DFT results

A neutral As-site vacancy (V(As)) in Al5PAsSb3 (space group R3m, #160) (40-atom supercell, referenced to the pure elements) was studied in SCAN (remark: doubtful: it includes the strain energy of another functional's geometry), where its formation energy equals 4.0 eV.
Within hybrid DFT (HSE06), a neutral Nb-site vacancy (V(Nb)) (5-fold site) in BaNb5O8 (space group P4/m, #83) (28-atom supercell, referenced to the pure elements) (remark: doubtful: it includes the strain energy of another functional's geometry) is found to have a formation energy of 3.8 eV.
Within DFT-PBEsol, a neutral Te self-interstitial (Te(i)) in Sn2Ge3Te5 (space group Cm, #8) (40-atom supercell, referenced to the pure elements) is found to have a formation energy of 2.5 eV.
Within r²SCAN+D3(BJ)-ATM, a neutral O-site vacancy (V(O)) (site 3 of 4) in CaCuW2O8 (space group P-1, #2) (36-atom supercell, referenced to the pure elements) (remark: doubtful: it includes the strain energy of another functional's geometry) is found to have a formation energy of 4.0 eV.
Within DFT (r2SCAN), a neutral Ge-site vacancy (V(Ge)) (site 1 of 2) in TiGe3O8 (space group P2/m, #10) (48-atom supercell, referenced to the pure elements) is found to have a formation energy of 11.9 eV.
Within hybrid DFT (HSE06), a neutral Hf self-interstitial (Hf(i)) in HfTi3N (space group Pmn2_1, #31) (30-atom supercell, referenced to the pure elements) (remark: doubtful: it includes the strain energy of another functional's geometry) is found to have a formation energy of 3.8 eV.
A neutral B interstitial in Sn2Te3 (space group R-3m) (35-atom cell, Sn-rich) was studied in rVV10, where its formation energy equals 1.3 eV.
Within DFT (r2SCAN), a neutral As vacancy in Hf6CuAs2 (space group P31m) (27-atom cell, from the pure elements) is found to have a formation energy of 4.9 eV.
Within DFT (LDA), a neutral Se-on-S antisite (site 3 of 7) in Hf3TiS7Se (space group Cm) (36-atom cell, from the pure elements) (remark: doubtful: it includes the strain energy of another functional's geometry) is found to have a formation energy of 0.6 eV.
Within vdW-DF, a neutral La-on-Ag antisite (La(Ag)) (4-fold site) in La2Ag3Zn4In (space group P-4m2, #115) (30-atom supercell, referenced to the pure elements) (remark: doubtful: it includes the strain energy of another functional's geometry) is found to have a formation energy of 1.3 eV.
Within hybrid DFT (HSE06), a neutral P-site vacancy (V(P)) (next to 3 As, 3 Nb and 2 Ta) in Ta2Nb2As5P3 (space group Cm, #8) (36-atom supercell, referenced to the pure elements) (remark: doubtful: it includes the strain energy of another functional's geometry) is found to have a formation energy of 3.0 eV.
Within DFT-PBEsol, a neutral As-site vacancy (V(As)) (next to 4 Nb and 2 Ta) in TaNb7As3P5 (space group C2, #5) (32-atom supercell, referenced to the pure elements) is found to have a formation energy of 4.0 eV.
Within AM05, a neutral Br-site vacancy (V(Br)) in bromargyrite (AgBr) (supercell size: 32 atoms, chemical potential limit: Br-rich) (remark: doubtful: the cell isn't fully relaxed) is found to have a formation energy of 1.2 eV.
Within DFT (LDA), a neutral Al-on-Zn antisite in Ca5Zn2Al (space group Fmmm) (32-atom cell, from the pure elements) (remark: doubtful: it includes the strain energy of another functional's geometry) is found to have a formation energy of 0.0 eV.
Within DFT-PBEsol, a neutral Na-on-Ga antisite (Na(Ga)) in NaIn2GaI4 (space group P2/m, #10) (32-atom supercell, referenced to the pure elements) is found to have a formation energy of -1.9 eV.
A neutral Y-site vacancy (V(Y)) in CaYPd6 (space group P4/mmm, #123) (32-atom supercell, referenced to the pure elements) was studied in SCAN+rVV10 (remark: doubtful: it includes the strain energy of another functional's geometry), where its formation energy equals 5.7 eV.
Within PET-MAD-S 1.6 (machine-learned potential), a neutral Fr self-interstitial (Fr(i)) in Fr2PtTe2 (space group Immm, #71) (35-atom supercell, referenced to the pure elements) is found to have a formation energy of 0.9 eV.
Within TM, a neutral Pt self-interstitial (Pt(i)) in ScPt5Si (space group P4/mmm, #123) (28-atom supercell, referenced to the pure elements) (remark: doubtful: it includes the strain energy of another functional's geometry) is found to have a formation energy of 2.5 eV.
Neutral O at an interstitial site (O(i)) in V5RuGa2 (space group P-4m2, #115) (32-atom supercell, referenced to the pure elements) was studied in DFT-PBEsol, where its formation energy equals -2.4 eV.
Within hybrid DFT (HSE06), a neutral Zr-on-Sb antisite (next to 6 Sb, 3 Ti and 4 Zr) in ZrTiSb2 (space group P21) (32-atom cell, from the pure elements) (remark: doubtful: it includes the strain energy of another functional's geometry) is found to have a formation energy of 1.6 eV.
Within PET-OMat-S (machine-learned potential), a neutral Cu-on-Zr antisite (Cu(Zr)) (8-fold site) in Zr4RhCu3 (space group R-3m, #166) (32-atom supercell, referenced to the pure elements) is found to have a formation energy of 0.8 eV.
Within MACE-MPA-0 (machine-learned potential), a neutral In-site vacancy (V(In)) in HfPd6In (space group P4/mmm, #123) (32-atom supercell, referenced to the pure elements) is found to have a formation energy of 2.8 eV.
A neutral La-site vacancy (V(La)) (next to 1 La, 12 Rh and 3 Sr) in SrLa3Rh8 (space group R3m, #160) (36-atom supercell, referenced to the pure elements) was studied in SevenNet-0 (machine-learned potential), where its formation energy equals 2.4 eV.
A neutral Hf interstitial in TiHf2NbO8 (space group P1) (36-atom cell, from the pure elements) was studied in OFR2 (remark: doubtful: it includes the strain energy of another functional's geometry), where its formation energy equals 1.7 eV.
A neutral Al-site vacancy (V(Al)) in La5Ru3Al2 (space group I2_13, #199) (40-atom supercell, referenced to the pure elements) was studied in hybrid DFT (HSE06) (remark: doubtful: it includes the strain energy of another functional's geometry), where its formation energy equals 2.0 eV.
Neutral Cu at an interstitial site (Cu(i)) in La6TaO12 (space group R-3, #148) (38-atom supercell, referenced to the pure elements) was studied in DFT (r2SCAN), where its formation energy equals -1.7 eV.
A neutral As self-interstitial (As(i)) in SrSbAsO6 (space group P312, #149) (27-atom supercell, referenced to the pure elements) was studied in hybrid DFT (HSE06) (remark: doubtful: it includes the strain energy of another functional's geometry), where its formation energy equals 4.9 eV.
A neutral Mg self-interstitial (Mg(i)) in SrMgIrO6 (space group P312, #149) (27-atom supercell, referenced to the pure elements) was studied in DFT-PBEsol, where its formation energy equals -5.2 eV.
Within DFT (LDA), a neutral Te-on-Se antisite (Te(Se)) in MgHg3Se2Te2 (space group Cmm2, #35) (32-atom supercell, referenced to the pure elements) is found to have a formation energy of 0.4 eV.
Within DFT (r2SCAN), a neutral Ir-on-Mn antisite (Ir(Mn)) in NbMnRuIr (space group F-43m, #216) (32-atom supercell, referenced to the pure elements) is found to have a formation energy of 2.0 eV.
A neutral La-site vacancy (V(La)) (next to 3 As, 3 Ge and 8 La) in La10Ge3As3 (space group P31m, #157) (48-atom supercell, referenced to the pure elements) was studied in DFT (r2SCAN), where its formation energy equals 1.2 eV.
A neutral Pd-site vacancy (V(Pd)) in RhPdCuIn (space group F-43m, #216) (32-atom supercell, referenced to the pure elements) was studied in DFT (LDA), where its formation energy equals 1.4 eV.